DFT results

CuAu-ordered GaAlN2 (P-4m2), +0.8% biaxial strain in the (001) plane by hybrid DFT (HSE06) → computed band gap 4.1 eV
cubic SrF2 (Fm-3m) by DFT-PBE → computed band gap 6.8 eV
α-germanium(II) telluride, +3% biaxial strain parallel to (11-20) by PBE0@PBE → computed band gap 0.9 eV [experimental value: unstrained GeTe (R3m): optical gap 0.5 eV]
ordered Sc0.5Ga0.5N (P-4m2) by DFT-PBE → computed band gap 1.8 eV